Simulation summary

Cs₃K₂VF₉ in C2/m, No. 12 by r²SCAN+U -> nearest neighbours (V–F) 1.84 Å, nearest neighbours (K–F) 2.48 Å, nearest neighbours (Cs–F) 2.88 Å
TiV₂Te₆ in P1̄, No. 2 by r²SCAN+rVV10 -> nearest neighbours (V–Te) 2.64 Å, nearest neighbours (Ti–Te) 2.73 Å